- Y2Ge3(0 0 1) (Immm, #71), film thickness 8.3 Å: LDA (remark: doubtful: it includes the strain energy of another functional's geometry) surface energy 1.9 J/m2
- HfTi2VN4 (P4mm, #99), v_N^{0} (next to 1 Hf, 1 Ti and 4 V), supercell of 32 atoms: r2SCAN mean outward shift of the defect site's first shell of neighbours -0.117 Å, largest shift of a host atom 0.151 Å
- V2W3N5 (P-6m2, #187), Nb_V, on 1 of 8 sublattice sites: r2SCAN lattice constant a 2.826 Å, lattice constant c 14.00 Å, mean distance from the doped site to its 6 nearest neighbours 2.150 Å, change in volume per atom 1.378 %
- TaVSi (P-62m): PBEsol volume 14 Å³/atom
- VAu3 (P4/nmm, #129): LDA theoretical band gap 0.0 eV
- GeSiN2O (Cc), (010) surface, 5.6 Å film: r2SCAN ionization energy 6.6 eV
- SrRu2O6 (P-31m, #162), Cl_O, on 1 of 18 sublattice sites: r²SCAN+D3(BJ) net spin moment of the cell 5 μB, largest spin moment on one atom 1.584 μB
- CoNi3Cu2Al6 (Amm2, #38), V_Ni^{0} (site 1 of 3), supercell of 24 atoms: r2SCAN density of states within about 0.4 eV of the Fermi level 0.378 states/eV per atom
- Ra2AuInO4 (P4/mmm, #123), Pb_Au, on 1 of 4 sublattice sites: r2SCAN (remark: doubtful: the cell's symmetry or starting geometry may have kept it from a lower structure) mean distance from the doped site to its 2 nearest neighbours 2.254 Å
- Cs2MnCl6 (Fm-3m, #225), V_Cs^{0}, supercell of 36 atoms: PBEsol theoretical widest gap near the Fermi level 1.467 eV, theoretical gap between filled and empty levels 0.000 eV
- V2MnRu3 (P4/mmm, #123): PBEsol+DMFT (remark: not the ground state) largest lasting moment of a d shell in the paramagnet 3.768 μB, largest instantaneous moment of a d shell 3.901 μB
- Ge2SeTe (Pmc21, #26), sheet, 2 layers thick: r²SCAN+rVV10 (remark: doubtful) electron affinity 3.6 eV